[r²SCAN+rVV10] CsLa8Au2Ge2As5Te2 in R-3m: density = 6.67 g/cc, formation energy ΔEcp relative to the most competing phases = 16 meV per atom, cohesion energy = 5.08 eV atom⁻¹, electronic density of states at the Fermi level N(EF) = 0.17 per eV per atom
[DFT (r2SCAN)] Fe10Pt17Al3 in P-1: density = 15.36 g/cc, cohesion energy = 5.59 eV atom⁻¹, electronic density of states at the Fermi level N(EF) = 0.49 per eV per atom
[HSEsol] Pt7IrO15F in R3: density = 13.08 g/cc, formation energy ΔEcp relative to the most competing phases = 109 meV per atom
[DFT (r2SCAN)] Sr3Zr2O6 (strontium zirconium oxide) in Cmc21: density = 5.05 g/cc, formation energy ΔEcp relative to the most competing phases = 102 meV per atom, cohesion energy = 6.24 eV atom⁻¹
[DFT (r2SCAN)] Cs6Pt5 in R-3: density = 7.76 g/cc, cohesion energy = 3.11 eV atom⁻¹, electronic density of states at the Fermi level N(EF) = 0.608 per eV per atom
[DFT (r2SCAN)] BaHo3(OH)10F·H2O in P1: density = 5.30 g/cc, formation energy ΔEcp relative to the most competing phases = 41 meV per atom
[r²SCAN+rVV10] AlTa2CS2 in P63/mmc: density = 9.17 g/cc, cohesion energy = 6.43 eV atom⁻¹, electronic density of states at the Fermi level N(EF) = 0.322 per eV per atom
[DFT (r2SCAN)] Zr6RuSb2 (zirconium ruthenium antimonide) in I4/mmm: density = 7.22 g/cc, formation energy ΔEcp relative to the most competing phases = 197 meV per atom, cohesion energy = 5.53 eV atom⁻¹, electronic density of states at the Fermi level N(EF) = 0.47 per eV per atom
[DFT (r2SCAN)] ScZr4N (scandium zirconium nitride) in C2/c: density = 5.83 g/cc, formation energy ΔEcp relative to the most competing phases = 69 meV per atom, cohesion energy = 5.92 eV atom⁻¹, electronic density of states at the Fermi level N(EF) = 0.87 per eV per atom
[r²SCAN+rVV10] MgSc2HfTe6 (magnesium scandium hafnium telluride) in P-31m: density = 5.97 g/cc, formation energy ΔEcp relative to the most competing phases = 23 meV per atom, cohesion energy = 4.39 eV atom⁻¹
[r²SCAN+rVV10] GaAl2As3 in I-4m2: density = 4.26 g/cc, formation energy ΔEcp relative to the most competing phases = 3 meV per atom, cohesion energy = 3.83 eV atom⁻¹
[r²SCAN+rVV10] U3ScSb5 in P63/mcm: density = 9.73 g/cc, formation energy ΔEcp relative to the most competing phases = -33 meV per atom, cohesion energy = 4.79 eV atom⁻¹, electronic density of states at the Fermi level N(EF) = 0.59 per eV per atom